SiO₂ on (001) silicon (model 3), Si atom (bonded to 4 Si at 2.35 to 2.36 Å; 8.8 Å into the Si from the interface) in a stack
functional: DFT-HSE06
remark: one small model of the interface
Si IAO charge (ground state): 0.00 e